Computed values

a 6-atom Ag cluster on Ir(111), lowest form found, unreacted with the surface by DFT-PBEsol (remark: the same calculation in r2SCAN+rVV10 missed its lab check) → energy gain per atom on clustering of isolated adatoms (positive if clustering is favourable) 0.18 eV, energy required to detach a single atom from the cluster onto the bare surface as an isolated adatom 0.28 eV, formation energy per atom relative to the bulk metal 0.04 eV, average binding energy per atom of the supported cluster, free-atom reference (positive = bound) 3.05 eV, E_4 + E_2 − E<sub>N</sub> (adsorbed clusters, N the total number of atoms) 0.45 eV, E_3 + E_3 − E<sub>N</sub> (adsorbed clusters, N the total number of atoms) 0.40 eV
a 3-atom Zn cluster on bare α-Al2O3(0001), lowest form found, unreacted with the surface by DFT-PBEsol (remark: the same calculation in r2SCAN+rVV10 missed its lab check; the flat form isn't level) → energy gain per atom on clustering of isolated adatoms (positive if clustering is favourable) 0.33 eV, formation energy per atom relative to the bulk metal 0.97 eV, average binding energy per atom of the supported cluster, free-atom reference (positive = bound) 0.61 eV
nickel cluster containing 2 atoms, supported on copper(111), most stable configuration found, no reaction with the surface by r²SCAN+rVV10 (remark: this method missed its lab check) → energy gain per atom on clustering of isolated adatoms (positive if clustering is favourable) 0.23 eV, energy required to detach a single atom from the cluster onto the bare surface as an isolated adatom 0.46 eV, formation energy per atom relative to the bulk metal 1.48 eV, average binding energy per atom of the supported cluster, free-atom reference (positive = bound) 3.36 eV
Co_6/1T-PtSe<sub>2</sub> (monolayer), most stable configuration found, no reaction with the surface by rev-vdW-DF2 (remark: the same calculation in r2SCAN+rVV10 missed its lab check; a larger cell may hold a lower, longer shape; rests on an intact structure that is metastable against reacting with the surface; a cluster changed between flat and heaped in this method; the flat form isn't level) → energy gain per atom on clustering of isolated adatoms (positive if clustering is favourable) 0.80 eV, formation energy per atom relative to the bulk metal 1.87 eV, average binding energy per atom of the supported cluster, free-atom reference (positive = bound) 3.30 eV, E_4 + E_2 − E<sub>N</sub> (adsorbed clusters, N the total number of atoms) 1.87 eV